Simulation summary

trigonal AlBPSb (P3m1), fixed GaBPSb cell by AM05 → calculated minimum direct band gap 1.124 eV